DFT results

MACE-MPA-0 (machine-learned potential) predicts that the (110) surface of SnGe (F-43m) (8.7 Å film, hydrogen-capped) has an E_surf with the bulk solid and H2 molecules as reference states of 0.374 J m⁻².